First-principles data

[r²SCAN] amorphous-phase Ga2O3, O atom (bonded to 3 Ga; 2.58 Å from the defect) at an O vacancy (charge 0; the missing O was bonded to 3 Ga; nearest metals Ga at 1.4 Å, Ga at 1.7 Å, Ga at 2.3 Å, Ga at 3.0 Å and Ga at 3.6 Å) (remark: such values missed their lab check; a learned potential made the glass): quadrupole coupling C_Q of ¹⁷O = 5.82 MHz, field-gradient asymmetry η = 0.21
[r²SCAN with semicore states] amorphous In-Ga-Zn oxide (In:Ga:Zn = 3:2:1), O atom (bonded to 3 In and 1 Zn at 2.13 to 2.17 Å), defect-free, quenched sample 3 (remark: such values missed their lab check; a learned potential made the glass): quadrupole coupling C_Q of ¹⁷O = -2.41 MHz
[LAK on r²SCAN geometries] amorphous indium gallium zinc oxide with an atomic ratio of In:Ga:Zn = 5:1:6, O atom (bonded to 2 In and 2 Zn; 3.52 Å from the defect) at interstitial H (charge +1; as a hydroxyl; nearest metals Zn at 2.4 Å, In at 2.5 Å, In at 2.6 Å, In at 2.7 Å and In at 3.0 Å) (remark: such values missed their lab check; a learned potential made the glass; the structure isn't a minimum in HSE06): quadrupole coupling C_Q of ¹⁷O = 3.13 MHz
[LAK on r²SCAN geometries] amorphous In-Ga mixed oxide with a molar In-to-Ga ratio of 2:1, O atom (bonded to 1 In and 2 Ga; 2.53 Å from the defect) at an O vacancy (charge +2; the missing O was bonded to 3 In and 1 Ga; nearest metals Ga at 1.8 Å, In at 2.1 Å, In at 2.1 Å, In at 2.6 Å and Ga at 3.8 Å) (remark: such values missed their lab check; a learned potential made the glass; includes a lasting rearrangement of the glass): quadrupole coupling C_Q of ¹⁷O = 3.56 MHz
[r²SCAN] amorphous-phase In2O3, O atom (bonded to 3 In; to 4 In without the defect; 3.78 Å from the defect) at interstitial H (charge -1; as H on metal; nearest metals In at 1.9 Å, In at 2.1 Å, In at 2.9 Å, In at 3.3 Å and In at 3.4 Å) (remark: such values missed their lab check; a learned potential made the glass; usually not the lowest form at this charge): quadrupole coupling C_Q of ¹⁷O = -3.46 MHz, field-gradient asymmetry η = 0.78
[LAK on r²SCAN geometries] amorphous indium gallium zinc oxide with an atomic ratio of In:Ga:Zn = 1:1:2, O atom (of a hydroxyl; neighbours Zn at 2.00 Å (which has 4 O), Zn at 2.05 Å (3 O), Zn at 2.05 Å (6 O); H at 0.980 Å; 0.98 Å from the defect) at interstitial H (charge -1; as a hydroxyl; nearest metals Zn at 2.5 Å, Zn at 2.5 Å, Zn at 2.7 Å, Ga at 2.8 Å and In at 3.1 Å) (remark: such values missed their lab check; a learned potential made the glass; it may ionize in a larger cell; metals trap two of the electrons, and in HSE06 such forms are almost never as stable as charge +1; includes a lasting rearrangement of the glass): quadrupole coupling C_Q of ¹⁷O = -5.35 MHz, field-gradient asymmetry η = 0.46
[HSE06 on r²SCAN geometries] amorphous In-Zn mixed oxide with a molar In-to-Zn ratio of 2:1, O atom (bonded to 3 In and 1 Zn; to 4 In without the defect; 3.25 Å from the defect) at an O vacancy (charge 0; the missing O was bonded to 3 In; nearest metals In at 1.9 Å, In at 2.0 Å, In at 2.5 Å, Zn at 3.0 Å and Zn at 3.1 Å) (remark: such values missed their lab check; a learned potential made the glass): quadrupole coupling C_Q of ¹⁷O = 2.89 MHz
[HSE06 on r²SCAN geometries] amorphous indium gallium zinc oxide with an atomic ratio of In:Ga:Zn = 1:2:1, O atom (bonded to 3 In and 1 Ga; 3.41 Å from the defect) at an O vacancy (charge +2; the missing O was bonded to 1 In and 2 Zn; nearest metals Zn at 2.0 Å, In at 2.0 Å, Zn at 2.1 Å, Ga at 3.5 Å and In at 3.7 Å) (remark: such values missed their lab check; a learned potential made the glass; includes a lasting rearrangement of the glass; the sign means little, as η is near 1): quadrupole coupling C_Q of ¹⁷O = 2.32 MHz
[LAK on r²SCAN geometries] amorphous In-Ga-Zn oxide (In:Ga:Zn = 2:1:2), O atom (bonded to 2 In and 1 Ga at 1.86 to 2.17 Å), defect-free, quenched sample 5 (remark: such values missed their lab check; a learned potential made the glass): quadrupole coupling C_Q of ¹⁷O = 5.04 MHz
[LAK on r²SCAN geometries] amorphous-phase InGaZnO4, O atom (bonded to 3 In and 1 Ga; 3.05 Å from the defect) at an O vacancy with one H 2.7 Å away (charge -1; as H on metal; the missing O was bonded to 1 In and 3 Zn; the metals nearest to the vacant site are In at 1.4 Å, Zn at 2.2 Å, Zn at 2.4 Å, Zn at 3.0 Å and In at 3.2 Å) (remark: such values missed their lab check; a learned potential made the glass; metals trap two of the electrons, and in HSE06 such forms are almost never as stable as charge +1; includes a lasting rearrangement of the glass): quadrupole coupling C_Q of ¹⁷O = -2.59 MHz
[r²SCAN] amorphous In-Zn mixed oxide with a molar In-to-Zn ratio of 1:1, O atom (bonded to 3 In and 1 Zn; to 4 In without the defect; 3.08 Å from the defect) at an O vacancy (charge +2; the missing O was bonded to 2 In and 2 Zn; nearest metals Zn at 2.1 Å, In at 2.3 Å, Zn at 2.5 Å, In at 3.0 Å and In at 3.6 Å) (remark: such values missed their lab check; a learned potential made the glass; includes a lasting rearrangement of the glass): quadrupole coupling C_Q of ¹⁷O = 3.34 MHz, field-gradient asymmetry η = 0.41
[LAK on r²SCAN geometries] amorphous indium gallium zinc oxide with an atomic ratio of In:Ga:Zn = 1:4:1, O atom (bonded to 1 In, 2 Ga and 1 Zn; 3.02 Å from the defect) at interstitial H (charge -1; as a hydroxyl; nearest metals Ga at 2.3 Å, Ga at 2.5 Å, Ga at 2.5 Å, Ga at 2.6 Å and Ga at 2.7 Å) (remark: such values missed their lab check; a learned potential made the glass; it may ionize in a larger cell; metals trap two of the electrons, and in HSE06 such forms are almost never as stable as charge +1): quadrupole coupling C_Q of ¹⁷O = 1.53 MHz
[LAK on r²SCAN geometries] amorphous indium gallium zinc oxide with an atomic ratio of In:Ga:Zn = 1:3:6, O atom (bonded to 1 In, 1 Ga and 1 Zn; 3.37 Å from the defect) at an O vacancy (charge 0; the missing O was bonded to 1 Ga and 3 Zn; nearest metals Ga at 1.4 Å, Zn at 1.7 Å, Zn at 1.8 Å, Zn at 2.5 Å and Zn at 3.5 Å) (remark: such values missed their lab check; a learned potential made the glass): quadrupole coupling C_Q of ¹⁷O = 4.56 MHz
[HSE06 on r²SCAN geometries] amorphous In-Ga-Zn oxide (In:Ga:Zn = 4:1:1), O atom (bonded to 4 In; 3.43 Å from the defect) at an O vacancy (charge +2; the missing O was bonded to 4 In; nearest metals In at 2.0 Å, In at 2.3 Å, In at 2.5 Å, In at 2.6 Å and In at 3.1 Å) (remark: such values missed their lab check; a learned potential made the glass; includes a lasting rearrangement of the glass): quadrupole coupling C_Q of ¹⁷O = -3.00 MHz
[HSE06 on r²SCAN geometries] amorphous In-Zn oxide (In:Zn = 1:3), O atom (bonded to 1 In and 3 Zn; 2.77 Å from the defect) at an O vacancy holding two H (charge 0; as two H on metals; the missing O was bonded to 1 In and 3 Zn; nearest metals In at 2.0 Å, Zn at 2.1 Å, Zn at 2.1 Å, Zn at 2.3 Å and In at 3.3 Å) (remark: such values missed their lab check; a learned potential made the glass): quadrupole coupling C_Q of ¹⁷O = 4.89 MHz
[r²SCAN with semicore states] amorphous In-Ga mixed oxide with a molar In-to-Ga ratio of 1:5, O atom (bonded to 1 In and 2 Ga at 1.82 to 2.05 Å), defect-free, quenched sample 5 (remark: such values missed their lab check; a learned potential made the glass; the sign means little, as η is near 1): quadrupole coupling C_Q of ¹⁷O = 4.79 MHz
[LAK on r²SCAN geometries] amorphous In-Zn mixed oxide with a molar In-to-Zn ratio of 1:2, O atom (bonded to 2 In and 2 Zn; 2.47 Å from the defect) at interstitial H (charge -1; as H on metal; nearest metals Zn at 1.6 Å, In at 1.9 Å, Zn at 2.1 Å, Zn at 2.6 Å and Zn at 3.2 Å) (remark: such values missed their lab check; a learned potential made the glass; usually not the lowest form at this charge; the sign means little, as η is near 1): quadrupole coupling C_Q of ¹⁷O = -1.47 MHz
[r²SCAN with semicore states] amorphous indium gallium zinc oxide with an atomic ratio of In:Ga:Zn = 10:1:1, O atom (bonded to 3 In at 2.06 to 2.09 Å), defect-free, quenched sample 5 (remark: such values missed their lab check; a learned potential made the glass): quadrupole coupling C_Q of ¹⁷O = 4.82 MHz
[r²SCAN] amorphous Ga-Zn mixed oxide with a molar Ga-to-Zn ratio of 1:5, O atom (bonded to 1 Ga and 3 Zn; 3.03 Å from the defect) at an O vacancy (charge +2; the missing O was bonded to 1 Ga and 2 Zn; nearest metals Zn at 2.0 Å, Zn at 2.7 Å, Ga at 2.7 Å, Zn at 2.8 Å and Zn at 3.0 Å) (remark: such values missed their lab check; a learned potential made the glass; includes a lasting rearrangement of the glass): quadrupole coupling C_Q of ¹⁷O = 2.85 MHz, field-gradient asymmetry η = 0.44
[HSE06 on r²SCAN geometries] amorphous In-Zn mixed oxide with a molar In-to-Zn ratio of 1:5, O atom (bonded to 4 Zn; 2.84 Å from the defect) at interstitial H (charge +1; as a hydroxyl; nearest metals Zn at 2.4 Å, Zn at 2.4 Å, Zn at 2.5 Å, Zn at 2.6 Å and Zn at 2.7 Å) (remark: such values missed their lab check; a learned potential made the glass; includes a lasting rearrangement of the glass): quadrupole coupling C_Q of ¹⁷O = 2.38 MHz
[r²SCAN] amorphous In-Ga mixed oxide with a molar In-to-Ga ratio of 1:1, O atom (bonded to 3 Ga; 3.40 Å from the defect) at an O vacancy holding two H (charge +2; as one H on metal and a hydroxyl; the missing O was bonded to 3 Ga; nearest metals Ga at 1.9 Å, Ga at 2.0 Å, Ga at 2.4 Å, In at 3.3 Å and Ga at 3.3 Å) (remark: such values missed their lab check; a learned potential made the glass): quadrupole coupling C_Q of ¹⁷O = 5.97 MHz, field-gradient asymmetry η = 0.21
[r²SCAN] amorphous indium gallium zinc oxide with an atomic ratio of In:Ga:Zn = 5:1:3, O atom (bonded to 2 In, 1 Ga and 1 Zn; 3.59 Å from the defect) at interstitial H (charge -1; as a hydroxyl; nearest metals Ga at 2.3 Å, Zn at 2.4 Å, In at 2.7 Å, Zn at 2.8 Å and In at 2.9 Å) (remark: such values missed their lab check; a learned potential made the glass; it may ionize in a larger cell; metals trap two of the electrons, and in HSE06 such forms are almost never as stable as charge +1; includes a lasting rearrangement of the glass): quadrupole coupling C_Q of ¹⁷O = 2.39 MHz, field-gradient asymmetry η = 0.63
[r²SCAN] amorphous Ga-Zn mixed oxide with a molar Ga-to-Zn ratio of 1:2, O atom (bonded to 2 Ga and 1 Zn; 3.79 Å from the defect) at interstitial H (charge +1; as a hydroxyl; nearest metals Zn at 2.3 Å, Zn at 2.4 Å, Ga at 2.6 Å, Zn at 2.7 Å and Zn at 3.1 Å) (remark: such values missed their lab check; a learned potential made the glass; includes a lasting rearrangement of the glass): quadrupole coupling C_Q of ¹⁷O = 3.81 MHz, field-gradient asymmetry η = 0.32
[r²SCAN] amorphous Ga-Zn mixed oxide with a molar Ga-to-Zn ratio of 2:1, O atom (bonded to 3 Ga; 2.75 Å from the defect) at an O vacancy holding one H (charge -1; as H on metal; the missing O was bonded to 3 Ga; nearest metals Ga at 1.7 Å, Ga at 1.8 Å, Ga at 2.2 Å, Zn at 2.9 Å and Ga at 3.1 Å) (remark: such values missed their lab check; a learned potential made the glass; metals trap two of the electrons): quadrupole coupling C_Q of ¹⁷O = 5.86 MHz, field-gradient asymmetry η = 0.26